Computed values

gas-phase reaction Mo(MeCp)(CO)(NO) + Si(OH)3(Si(OH)3) → Mo(Si(OH)3)2(MeCp)(CO)(NO), second reactant: a molecular model of an oxygen vacancy, which is an Si-Si bond; surface modeled: silica | r2SCAN-D4//ωB97X-D3(BJ) (remark: not checked against measurements) | heat of reaction ΔH at 298 K: -203.4 kJ/mol
gas-phase ligand exchange Ir(acac)(cod) + Al(CH3)3 → Ir(CH3)(cod) + Al(acac)(CH3)2, acac: acetylacetonate, cod: 1,5-cyclooctadiene | r2SCAN-D4//ωB97X-D3(BJ) (remark: not checked against measurements) | heat of reaction ΔH at 298 K: -43.3 kJ/mol
the gas-phase ligand exchange W(CH3)6 + AlH3 → WH(CH3)5 + AlH2(CH3) | PW6B95-D3(BJ)//ωB97X-D3(BJ) (remark: not checked against measurements) | heat of reaction ΔH at 298 K: -47.5 kJ/mol
the gas-phase ligand exchange NbF5 + GeH4 → NbHF4 + GeH3F | CCSD(T)//ωB97X-D3(BJ) (remark: not checked against measurements) | heat of reaction ΔH at 298 K: 109.0 kJ/mol
the gas-phase reaction MoCp2 + Si(OOH)(OSiH3)3 → MoH(OOSi(OSiH3)3)Cp2, second reactant: a molecular model of a hydroperoxide; surface modeled: silica | PBE0-D3(BJ)//ωB97X-D3(BJ) (remark: not checked against measurements) | heat of reaction ΔH at 298 K: -147.5 kJ/mol
the gas-phase protolysis In(CH3)(OH)2 + H2O → In(OH)3 + CH4 | ωB97M-V//ωB97X-D3(BJ) | heat of reaction ΔH at 298 K: -29.7 kJ/mol | Gibbs free energy of reaction at 100 °C and 1 bar: -20.9 kJ/mol | Gibbs free energy of reaction at 200 °C and 1 bar: -18.8 kJ/mol | Gibbs free energy of reaction at 300 °C and 1 bar: -16.7 kJ/mol | Gibbs free energy of reaction at 400 °C and 1 bar: -14.6 kJ/mol
gas-phase oxidative addition WCp2 + Cl2 → WCp2Cl2 | ωB97M-V//ωB97X-D3(BJ) (remark: this method missed its lab check on transition metals' reaction enthalpies; strong spin-orbit coupling is left out) | heat of reaction ΔH at 298 K: -443.9 kJ/mol | Gibbs free energy of reaction at 100 °C and 1 bar: -379.0 kJ/mol | Gibbs free energy of reaction at 200 °C and 1 bar: -361.9 kJ/mol | Gibbs free energy of reaction at 300 °C and 1 bar: -344.9 kJ/mol | Gibbs free energy of reaction at 400 °C and 1 bar: -328.1 kJ/mol
reaction of Si(CH3)4 with HBr to form SiBr(CH3)3 and CH4 in the gas phase | PW6B95-D3(BJ)//ωB97X-D3(BJ) | heat of reaction ΔH at 298 K: -114.3 kJ/mol